[r2SCAN] Re-substituted In2O3 (Ia-3, 3.12% of In atoms replaced, dopant density 9.5×10²⁰ cm⁻³), periodic array of neutral dopants, site beside 6 O, at the undoped r2SCAN lattice, lowest competing form, moved to the site beside 6 O, site symmetry 2 (remark: not checked against measurements): energy relative to the preferred form with site symmetry -3 = 0.42 eV, mean nearest-neighbor distance of Re = 2.062 Å, shortest nearest-neighbor distance of Re = 2.039 Å, longest nearest-neighbor distance of Re = 2.083 Å, displacement of Re from the lattice site = 0.04 Å, magnetic moment per dopant = 3 μB